According to PBEsol, a sulfur dopant on an oxygen site (S_O) (site 1 of 4) in KLa2TaO6 (C2/m) (substituted fraction x = 1/24) has a ΔE_sub of 4.10 eV.
At the r2SCAN level, a BaV2O6(010) slab (P21/c) (film 7.9 angstroms in thickness) shows a γ_surf of 0.67 J/m^2.
At the mBEEF level, a neutral copper-on-germanium antisite (Cu_Ge) in BaYCu2Ge2 (P-3m1) (24-atom supercell, elemental reference states) (remark: doubtful: it includes the strain energy of another functional's geometry) shows a defect formation enthalpy ΔHf of 1.31 eV.
According to r2SCAN, the (110) surface of CrFe2Al (P4/mmm) (5.9 Å film) (remark: doubtful: the run may have ended in a false, metastable or unconverged electronic or spin state) has a γ_surf of 2.50 J/m^2.
According to LDA, ZrSe (P63/mmc) has a N(E) within ~0.4 eV of EF of 0.396 states/eV per atom.
At the LDA level, an isolated sheet of alpha-SnO (P4/nmm) (3-layer) shows a cleavage energy of 0.50 J/m^2.
According to PBEsol+D3(BJ), a (100)-oriented film of K2CdGeSe4 (approximately 8 Å thick, indexed in the ordered unit cell, with Te on the outermost Se sites) has a valence band maximum below the vacuum level of 5.07 eV.
At the HSE06 level, a Sr2CoCuP2(11-20) slab (P-6m2) (film 3.9 angstroms in thickness) shows a total magnetic moment per atom of 0.33 Bohr magnetons per atom.
According to PBEsol, an ordered PbS0.5Se0.25Te0.25(100) slab (C2/m) (film 7.0 angstroms in thickness) has an E_vac − E_CBM of 4.88 eV.
According to HSE06, Pd7Cu2 (P-31m) has an elastic modulus C33 of 255.2 GPa, an elastic modulus C44 of 39.32 GPa and a νH of 0.395.
According to PBEsol, a GdRu2B2(001) slab (Fddd) (film 4.9 angstroms in thickness) has a vacuum work function of 3.43 eV.
At the HSE06 level, a SrPdSb(100) slab (I41md) (film 4.5 angstroms in thickness) (remark: doubtful) shows a N(E) within ~0.2 eV of EF of 0.397 states/eV per atom.
According to PBEsol, Hf4GaAsN2 (P-6m2) has an elastic modulus C33 of 305.1 GPa, an elastic modulus C44 of 140.3 GPa, a νH of 0.246, an aggregate compressional wave velocity VP of 5.122 km/s, a transverse elastic wave velocity in the polycrystal of 2.971 km/s and a ΘD (elastic) of 397.6 K.
According to vdW-DF-cx, CsCl-type CaPd has a N(E) within ~0.4 eV of EF of 0.377 states/eV per atom.
At the PET-OMat-S (machine-learned potential) level, a niobium dopant on a tantalum site (Nb_Ta) (site 1 of 2) in HfTa2MoC3 (R3m) (substituted fraction x = 1/8) shows a ΔE_sub of 0.17 eV.
According to optB88-vdW, a lutetium dopant on a lanthanum site (Lu_La) in La2Y2Zr3O12 (R-3) (substituted fraction x = 1/4) (remark: doubtful: it includes the strain energy of another functional's geometry) has a ΔE_sub of 0.21 eV.
According to OFR2, the (010) surface of TaNbW6 (Imm2) (11.2 Å film) has a vacuum work function of 4.68 eV.
According to PBEsol, Ti3GaO6 (R3) has a formation energy of -2.67 eV per atom.
At the rVV10 level, an isolated sheet of PtSSe (P-3m1) (number of layers: 1) (remark: doubtful) shows an E_vac − E_CBM of 5.06 eV.
At the PET-OMat-S (machine-learned potential) level, Ag2SiSe3 (P21/c) shows a bulk elastic modulus of 29 GPa.
According to rVV10, ReTe2 (P-1) has a computed energy gap of 0.38 eV.
According to r2SCAN, a BaNiGa3(100) slab (I4mm) (film 8.8 angstroms in thickness) has a mean distance to the closest neighbouring atom of 2.611 Å, a distance between the top and bottom atomic planes of the slab of 7.074 Å and a min. internuclear distance of 2.381 Å.
According to HSE06, a neutral Cu-on-Te antisite in Cu3VSe2Te2 (Cmm2) (32-atom cell) has a computed HOMO-LUMO gap of 1.092 eV, a total magnetic moment per cell of 1 μB and a max. atomic spin moment ms of 1.240 μB.
At the LDA level, a cobalt dopant on a chromium site (Co_Cr) in Rb2CrH5 (P4/mmm) (substituted fraction x = 1/4) (remark: not the ground state; doubtful) shows a computed largest spacing between adjacent energy levels near the Fermi level of 0.339 eV.